Calculated properties

| formula | space group | method | formation energy [eV per atom] |
|---|---|---|---|
| AgPbTeF | #129 | GGA-PBEsol | -0.97 |